Computed values

HZO (space group Pc), pair made of a tantalum dopant on a hafnium site and interstitial oxygen (Ta_Hf–O_i), polar orthorhombic phase, Hf and Zr in alternate (001) planes, charge -2, spin 1/2, about C1 symmetry, nucleus: Ta with 8 O at 2.00 to 2.65 Å, part of the defect and with the most spin by HSE06 → local spin population from Voronoi analysis 0.686 electrons, s-orbital spin population in the atom's PAW sphere 0.100 electrons, d-orbital spin population in the atom's PAW sphere 0.666 electrons, f-electron spin density integrated over the atomic PAW sphere 0.001 electrons
alpha-quartz silica (space group P3221), pair made of a gallium dopant on a silicon site and a sulfur dopant on an oxygen site (Ga_Si–S_O), charge +2, spin 1/2, about C1 symmetry, nucleus: Si with 3 O at 1.58 to 1.60 Å and 1 S at 2.35 Å, 2.35 Å from the atom with the most spin by HSE06 → local spin population from Voronoi analysis 0.000 electrons, s-orbital spin population in the atom's PAW sphere -0.002 electrons, integrated p spin density inside the atomic PAW sphere -0.004 electrons
4H-silicon carbide, pair made of a beryllium dopant on a silicon site and a titanium dopant on a silicon site (Be_Si–Ti_Si), 4H polytype, charge 0, spin 1, on the hexagonal site of Si and the quasi-cubic site of Si, about Cs symmetry, nucleus: Si with 4 C at 1.86 to 1.90 Å, 1.86 Å from the atom with the most spin, mean of 2 alike by r2SCAN on HSE06 geometries → local spin population from Voronoi analysis -0.001 electrons
baddeleyite-type hafnia, pair made of a tin dopant on a hafnium site and a tungsten dopant on a hafnium site (Sn_Hf–W_Hf), charge +1, spin 1/2, about C1 symmetry, nucleus: O with 1 W at 1.93 Å and 2 Hf at 2.17 Å, 1.93 Å from the atom with the most spin by r2SCAN on HSE06 geometries → local spin population from Voronoi analysis 0.034 electrons
hexagonal lanthana, tin dopant on a lanthanum site (Sn_La), charge 0, spin 1/2, about C3v symmetry, nucleus: La with 7 O at 2.35 to 2.78 Å, 6.43 Å from the atom with the most spin by DD-PBE0 on HSE06 geometries (remark: this charge is never the stable one) → local spin population from Voronoi analysis 0.001 electrons
rock-salt magnesium oxide, nickel dopant on a magnesium site (Ni_Mg), charge 0, spin 1, about Oh symmetry, nucleus: Ni with 6 O at 2.11 Å, part of the defect and with the most spin by DD-PBE0 on HSE06 geometries → local spin population from Voronoi analysis 1.760 electrons
wurtzite GaN (space group P63mc), Mn on Ga's site next to Sc on Ga's site, charge +2, spin 1, about Cs symmetry, nucleus: Sc with 4 N at 2.04 to 2.14 Å, part of the defect, 3.18 Å from the atom with the most spin by DD-PBE0 on HSE06 geometries → local spin population from Voronoi analysis 0.010 electrons
beta-silicon nitride, mercury dopant on a silicon site (Hg_Si), charge +1, spin 3/2, about C1 symmetry, nucleus: Si with 4 N at 1.71 to 1.74 Å, 1.74 Å from the atom with the most spin, the lower in isotropic coupling's size of 2 such by PBEsol on HSE06 geometries (remark: the ground state is unsure) → local spin population from Voronoi analysis 0.007 electrons
diamond cubic silicon (space group Fd-3m), pair made of substitutional tellurium and interstitial fluorine (Te_Si–F_i), charge 0, spin 1/2, about C3v symmetry, nucleus: Si with 4 Si at 2.35 to 2.36 Å, 5.78 Å from the atom with the most spin, mean of 3 alike by PBEsol on HSE06 geometries (remark: the cell is far too small for this state; sensitive to the k-mesh) → local spin population from Voronoi analysis 0.005 electrons
zinc-blende GaP (space group F-43m), Hf on Ga's site, charge -1, spin 1, about C3v symmetry, nucleus: P with 3 Ga at 2.34 Å and 1 Hf at 2.49 Å, 2.49 Å from the atom with the most spin by r2SCAN on HSE06 geometries → local spin population from Voronoi analysis 0.055 electrons
monoclinic zirconium dioxide, pair made of a niobium dopant on a zirconium site and a missing oxygen atom (Nb_Zr–v_O), charge 0, spin 1/2, on the O site with 4 Zr at a mean 2.21 Å, about C1 symmetry, nucleus: Zr with 6 O at 2.04 to 2.25 Å, 3.46 Å from the atom with the most spin by HSE06 → local spin population from Voronoi analysis 0.002 electrons, d-orbital spin population in the atom's PAW sphere 0.003 electrons
anatase (titanium dioxide), nickel dopant on a titanium site (Ni_Ti), charge +2, spin 1, about C2 symmetry, nucleus: Ti with 6 O at 1.87 to 2.37 Å, 2.37 Å from the atom with the most spin, mean of 2 alike by r2SCAN on HSE06 geometries (remark: a lower, rearranged state exists) → local spin population from Voronoi analysis -0.009 electrons
zinc-blende SiGe (space group F-43m), cadmium dopant on a silicon site (Cd_Si), an ordered alloy, charge -1, spin 1/2, about Cs symmetry, nucleus: Si with 4 Ge at 2.39 to 2.41 Å, 6.2 Å from the atom with the most spin, mean of 2 alike by r2SCAN on HSE06 geometries (remark: sensitive to the k-mesh) → local spin population from Voronoi analysis 0.026 electrons
rutile SnO2 (space group P42/mnm), Zn on Sn's site, charge +1, spin 3/2, about Cs symmetry, nucleus: Sn with 6 O at 2.03 to 2.07 Å, 4.71 Å from the atom with the most spin, mean of 2 alike by r2SCAN on HSE06 geometries (remark: a lower, rearranged state exists) → local spin population from Voronoi analysis -0.001 electrons
wurtzite aluminum nitride (space group P63mc), potassium dopant on an aluminum site (K_Al), charge +1, spin 3/2, about C3v symmetry, nucleus: Al with 4 N at 1.86 to 1.89 Å, 1.89 Å from the atom with the most spin, mean of 6 alike by r2SCAN on HSE06 geometries (remark: a state with opposed spins is lower; the ground state is unsure) → local spin population from Voronoi analysis -0.005 electrons
cubic yttria, bismuth dopant on an yttrium site (Bi_Y), charge -1, spin 1/2, on the Y site with 6 O at a mean 2.28 Å, about C3 symmetry, nucleus: Y with 6 O at 2.24 to 2.34 Å, 3.74 Å from the atom with the most spin, mean of 3 alike by PBEsol on HSE06 geometries (remark: this charge is never the stable one) → local spin population from Voronoi analysis 0.033 electrons
diamond-cubic Ge (space group Fd-3m), Al on Ge's site next to S on Ge's site, at the measured lattice, charge 0, spin 1/2, about C3v symmetry, nucleus: Ge with 4 Ge at 2.45 Å, 7.92 Å from the atom with the most spin, mean of 6 alike by HSE06 (remark: the cell is far too small for this state; sensitive to the k-mesh) → local spin population from Voronoi analysis 0.008 electrons, s-orbital spin population in the atom's PAW sphere 0.003 electrons, integrated p spin density inside the atomic PAW sphere 0.001 electrons